TiPdPt₂Si₃Ge (No. 6) by PET-OMat-S (machine-learned potential) => atomic volume 15.8 Å³ per atom
SrPbRu₂O₆ (No. 121), (001) biaxial strain, ε = -0.5% by PBE => atomic volume 12.4 Å³ per atom
HfTiV₂O₈ (No. 3), (001) biaxial strain, ε = -0.8% by PBE => atomic volume 11.9 Å³ per atom
In₃BP₄ (No. 215) by MS2 => atomic volume 21.3 Å³ per atom